{"formula": "monoclinic Mg7In2Ga2", "sg": "C2/m", "case": "substitutional Tl on the In site (Tl_In), substitution level 1/6", "xc": "HSE", "near-Fermi-level density of states (DOS, window half-width ≈ 0.4 eV) [states/eV per atom]": 0.310}
{"formula": "monoclinic Sc2V3O8", "sg": "C2/m", "xc": "vdW-DF", "near-Fermi-level density of states (DOS, window half-width ≈ 0.4 eV) [states/eV per atom]": 0.446, "spin polarisation in the vicinity of the Fermi level [%]": 91.36, "largest atomic spin magnetic moment [μB]": 1.607}
{"formula": "monoclinic Mg2Ga2Al3", "sg": "C2/m", "xc": "HSE", "near-Fermi-level density of states (DOS, window half-width ≈ 0.4 eV) [states/eV per atom]": 0.257}
{"formula": "orthorhombic TiCoAl4", "sg": "Amm2", "xc": "HSE12s", "near-Fermi-level density of states (DOS, window half-width ≈ 0.4 eV) [states/eV per atom]": 0.404}
{"formula": "orthorhombic Pd3In", "sg": "Pmmn", "case": "substitutional Mg on the In site (Mg_In), substitution level 1/8", "xc": "HSE", "near-Fermi-level density of states (DOS, window half-width ≈ 0.4 eV) [states/eV per atom]": 0.287}
{"formula": "hexagonal Ti2Co3Si", "sg": "P6_3/mmc", "case": "substitutional Hf on the Ti site (Hf_Ti), substitution level 1/12", "xc": "SG4", "near-Fermi-level density of states (DOS, window half-width ≈ 0.4 eV) [states/eV per atom]": 1.060}
{"formula": "tetragonal Fe7Ni", "sg": "P4/mmm", "case": "substitutional Cu on the Ni site (Cu_Ni), substitution level 1/4", "xc": "GGA-PBEsol", "remark": "doubtful", "near-Fermi-level density of states (DOS, window half-width ≈ 0.4 eV) [states/eV per atom]": 1.275, "spin polarisation in the vicinity of the Fermi level [%]": 8.47, "net μ_spin per cell [μB]": 26.61, "largest atomic spin magnetic moment [μB]": 1.833}
{"formula": "monoclinic Mo3Al8", "sg": "C2/m", "case": "substitutional Zn on the Al site (Zn_Al) (site 4 of 4), substitution level 1/24", "xc": "r²SCAN", "near-Fermi-level density of states (DOS, window half-width ≈ 0.4 eV) [states/eV per atom]": 0.268}
{"formula": "tetragonal HfCrAl6", "sg": "P4/mmm", "case": "neutral Cr-on-Hf antisite defect (Cr_Hf), supercell size: 32 atoms", "xc": "GGA-PBEsol", "remark": "doubtful", "near-Fermi-level density of states (DOS, window half-width ≈ 0.4 eV) [states/eV per atom]": 0.440, "spin polarisation in the vicinity of the Fermi level [%]": 2.71, "net μ_spin per cell [μB]": 5.862, "largest atomic spin magnetic moment [μB]": 1.890}
{"formula": "TiTa5Pt2", "sg": "P-4m2", "case": "neutral Ta vacancy (next to 2 Ti), 32-atom cell", "xc": "r²SCAN", "near-Fermi-level density of states (DOS, window half-width ≈ 0.4 eV) [states/eV per atom]": 0.718}
{"formula": "L12 FePd3", "sg": "Pm-3m", "case": "substitutional Au on the Fe site (Au_Fe), substitution level 1/8", "xc": "HISS", "remark": "doubtful: the cells may be in different spin or electronic states, so their differences needn't come from the stated change", "near-Fermi-level density of states (DOS, window half-width ≈ 0.4 eV) [states/eV per atom]": 0.295, "spin polarisation in the vicinity of the Fermi level [%]": -20.00, "net μ_spin per cell [μB]": 33.11, "largest atomic spin magnetic moment [μB]": 3.881}
{"formula": "rhombohedral Hf2GaAl3", "sg": "R-3m", "case": "neutral Al-on-Hf antisite defect (Al_Hf), supercell size: 24 atoms", "xc": "WC", "near-Fermi-level density of states (DOS, window half-width ≈ 0.4 eV) [states/eV per atom]": 0.388}